Computed values

C3H10N2TeZn in Pbcm, (100) surface, ending in H over CH2 | r2SCAN+rVV10 | surface energy: 0.11 J/m^2